Calculated properties

GGA-PBEsol gives CsPd5TlTe2 (cesium palladium thallium telluride) in P4/mmm, #123 a resistivity of a square wire of width 8 nm at 300 K, including spin-orbit coupling of 34.4 uOhm cm.
GGA-PBEsol predicts that intermetallic LiIr in R3m, #160 has a resistivity of a square wire of width 8 nm at 300 K, including spin-orbit coupling of 15.7 uOhm cm.